Relaxed structures from a DFT study of AuSn (P63/mmc); NiAs-type structure, in shear on (0001) along [2-1-10]

They can include metastable forms, forms that only their symmetry keeps from distorting, and reference structures, such as a clean host or a free molecule. Many lattices were held, and may come from another functional.

The crystal (AuSn), relaxed in r2SCAN with its shear strain held at 1.4% and its other strains free:
{"group": "C2/c", "cell": {"a": 4.357, "b": 7.547, "c": 5.607, "beta": 90.8}, "sites": [["Au", "4a", 0, 0, 0], ["Sn", "4e", 0, "1/3", 0.25]]}

The crystal (AuSn), relaxed in r2SCAN with its shear strain held at 3.5% and its other strains free:
{"group": "C2/c", "cell": {"a": 4.358, "b": 7.55, "c": 5.612, "beta": 92.0}, "sites": [["Au", "4a", 0, 0, 0], ["Sn", "4e", 0, 0.333, 0.25]]}

The crystal (AuSn), relaxed in r2SCAN with its shear strain held at 7% and its other strains free:
{"group": "C2/c", "cell": {"a": 4.365, "b": 7.547, "c": 5.628, "beta": 94.0}, "sites": [["Au", "4a", 0, 0, 0], ["Sn", "4e", 0, 0.3321, 0.25]]}

The crystal (AuSn), relaxed in r2SCAN with its shear strain held at 10.5% and its other strains free:
{"group": "C2/c", "cell": {"a": 4.382, "b": 7.528, "c": 5.658, "beta": 95.97}, "sites": [["Au", "4a", 0, 0, 0], ["Sn", "4e", 0, 0.3312, 0.75]]}

The crystal (AuSn), relaxed in r2SCAN with its shear strain held at 14% and its other strains free:
{"group": "C2/c", "cell": {"a": 4.393, "b": 7.515, "c": 5.711, "beta": 97.9}, "sites": [["Au", "4a", 0, 0, 0], ["Sn", "4e", 0, 0.3294, 0.25]]}

The crystal (AuSn), relaxed in r2SCAN with its shear strain held at 17.5% and its other strains free:
{"group": "C2/c", "cell": {"a": 4.395, "b": 7.513, "c": 5.783, "beta": 99.77}, "sites": [["Au", "4a", 0, 0, 0], ["Sn", "4e", 0, 0.3263, 0.25]]}

The crystal (AuSn), relaxed in r2SCAN with its shear strain held at 21% and its other strains free:
{"group": "C2/c", "cell": {"a": 4.398, "b": 7.496, "c": 5.881, "beta": 101.55}, "sites": [["Au", "4a", 0, 0, 0], ["Sn", "4e", 0, 0.3232, 0.75]]}

The crystal (AuSn), relaxed in r2SCAN with its shear strain held at 24.5% and its other strains free:
{"group": "C2/c", "cell": {"a": 4.383, "b": 7.465, "c": 6.027, "beta": 103.18}, "sites": [["Au", "4a", 0, 0, 0], ["Sn", "4e", 0, 0.3192, 0.25]]}

The crystal (AuSn), relaxed in r2SCAN with its shear strain held at 28% and its other strains free:
{"group": "C2/c", "cell": {"a": 4.248, "b": 7.367, "c": 6.408, "beta": 104.18}, "sites": [["Au", "4a", 0, 0, 0], ["Sn", "4e", 0, 0.312, 0.25]]}

The crystal (AuSn), relaxed in r2SCAN with its shear strain held at 22.4% and its other strains free:
{"group": "C2/c", "cell": {"a": 4.398, "b": 7.481, "c": 5.931, "beta": 102.22}, "sites": [["Au", "4a", 0, 0, 0], ["Sn", "4e", 0, 0.3219, 0.75]]}

The crystal (AuSn), relaxed in PBEsol with its shear strain held at 1.4% and its other strains free:
{"group": "C2/c", "cell": {"a": 4.333, "b": 7.504, "c": 5.552, "beta": 90.8}, "sites": [["Au", "4a", 0, 0, 0], ["Sn", "4e", 0, "1/3", 0.25]]}

The crystal (AuSn), relaxed in PBEsol with its shear strain held at 3.5% and its other strains free:
{"group": "C2/c", "cell": {"a": 4.333, "b": 7.507, "c": 5.557, "beta": 92.0}, "sites": [["Au", "4a", 0, 0, 0], ["Sn", "4e", 0, 0.333, 0.25]]}

The crystal (AuSn), relaxed in PBEsol with its shear strain held at 7% and its other strains free:
{"group": "C2/c", "cell": {"a": 4.341, "b": 7.506, "c": 5.57, "beta": 94.0}, "sites": [["Au", "4a", 0, 0, 0], ["Sn", "4e", 0, 0.3322, 0.25]]}

The crystal (AuSn), relaxed in PBEsol with its shear strain held at 10.5% and its other strains free:
{"group": "C2/c", "cell": {"a": 4.359, "b": 7.491, "c": 5.593, "beta": 95.98}, "sites": [["Au", "4a", 0, 0, 0], ["Sn", "4e", 0, 0.3315, 0.75]]}

The crystal (AuSn), relaxed in PBEsol with its shear strain held at 14% and its other strains free:
{"group": "C2/c", "cell": {"a": 4.369, "b": 7.49, "c": 5.635, "beta": 97.93}, "sites": [["Au", "4a", 0, 0, 0], ["Sn", "4e", 0, 0.3296, 0.25]]}

The crystal (AuSn), relaxed in PBEsol with its shear strain held at 17.5% and its other strains free:
{"group": "C2/c", "cell": {"a": 4.372, "b": 7.506, "c": 5.689, "beta": 99.83}, "sites": [["Au", "4a", 0, 0, 0], ["Sn", "4e", 0, 0.3266, 0.75]]}

The crystal (AuSn), relaxed in PBEsol with its shear strain held at 21% and its other strains free:
{"group": "C2/c", "cell": {"a": 4.362, "b": 7.538, "c": 5.76, "beta": 101.68}, "sites": [["Au", "4a", 0, 0, 0], ["Sn", "4e", 0, 0.3222, 0.75]]}

The crystal (AuSn), relaxed in PBEsol with its shear strain held at 24.5% and its other strains free:
{"group": "C2/c", "cell": {"a": 4.276, "b": 7.716, "c": 5.825, "beta": 103.5}, "sites": [["Au", "4a", 0, 0, 0], ["Sn", "4e", 0, 0.3124, 0.75]]}

The crystal (AuSn), relaxed in PBEsol with its shear strain held at 28% and its other strains free:
{"group": "C2/c", "cell": {"a": 3.161, "b": 8.07, "c": 7.082, "beta": 102.68}, "sites": [["Au", "4a", 0, 0, 0], ["Sn", "4e", 0, 0.2737, 0.25]]}

The crystal (AuSn), relaxed in PBEsol with its shear strain held at 22.75% and its other strains free:
{"group": "C2/c", "cell": {"a": 4.349, "b": 7.563, "c": 5.804, "beta": 102.57}, "sites": [["Au", "4a", 0, 0, 0], ["Sn", "4e", 0, 0.3194, 0.75]]}

The crystal (AuSn), relaxed in RPBE with its shear strain held at 1.4% and its other strains free:
{"group": "C2/c", "cell": {"a": 4.461, "b": 7.727, "c": 5.725, "beta": 90.8}, "sites": [["Au", "4a", 0, 0, 0], ["Sn", "4e", 0, "1/3", 0.75]]}

The crystal (AuSn), relaxed in RPBE with its shear strain held at 3.5% and its other strains free:
{"group": "C2/c", "cell": {"a": 4.462, "b": 7.729, "c": 5.73, "beta": 92.0}, "sites": [["Au", "4a", 0, 0, 0], ["Sn", "4e", 0, 0.3331, 0.25]]}

The crystal (AuSn), relaxed in RPBE with its shear strain held at 7% and its other strains free:
{"group": "C2/c", "cell": {"a": 4.468, "b": 7.727, "c": 5.748, "beta": 94.0}, "sites": [["Au", "4a", 0, 0, 0], ["Sn", "4e", 0, 0.332, 0.75]]}

The crystal (AuSn), relaxed in RPBE with its shear strain held at 10.5% and its other strains free:
{"group": "C2/c", "cell": {"a": 4.486, "b": 7.701, "c": 5.785, "beta": 95.96}, "sites": [["Au", "4a", 0, 0, 0], ["Sn", "4e", 0, 0.3314, 0.75]]}

The crystal (AuSn), relaxed in RPBE with its shear strain held at 14% and its other strains free:
{"group": "C2/c", "cell": {"a": 4.494, "b": 7.69, "c": 5.841, "beta": 97.89}, "sites": [["Au", "4a", 0, 0, 0], ["Sn", "4e", 0, 0.3295, 0.75]]}

The crystal (AuSn), relaxed in RPBE with its shear strain held at 17.5% and its other strains free:
{"group": "C2/c", "cell": {"a": 4.495, "b": 7.686, "c": 5.917, "beta": 99.75}, "sites": [["Au", "4a", 0, 0, 0], ["Sn", "4e", 0, 0.3265, 0.25]]}

The crystal (AuSn), relaxed in RPBE with its shear strain held at 24.5% and its other strains free:
{"group": "C2/c", "cell": {"a": 4.435, "b": 7.611, "c": 6.253, "beta": 102.96}, "sites": [["Au", "4a", 0, 0, 0], ["Sn", "4e", 0, 0.3182, 0.25]]}

The crystal (AuSn), relaxed in RPBE with its shear strain held at 22.75% and its other strains free:
{"group": "C2/c", "cell": {"a": 4.48, "b": 7.651, "c": 6.103, "beta": 102.32}, "sites": [["Au", "4a", 0, 0, 0], ["Sn", "4e", 0, 0.3211, 0.75]]}

The crystal (AuSn), relaxed in RPBE with its shear strain held at 21% and its other strains free:
{"group": "C2/c", "cell": {"a": 4.492, "b": 7.673, "c": 6.02, "beta": 101.52}, "sites": [["Au", "4a", 0, 0, 0], ["Sn", "4e", 0, 0.3231, 0.25]]}
